DFT results

SnP (P6₃/mmc), NiAs-type input structure
functional: r2SCAN
remark: doubtful: it includes the strain energy of another functional's geometry
energy per atom referenced to the I4mm structure: 79.52 meV per atom

Pb2ZrTiO6 (P4mm)
functional: rSCAN
remark: doubtful: it includes the strain energy of another functional's geometry
energy per atom referenced to the I4mm structure: -8.91 meV per atom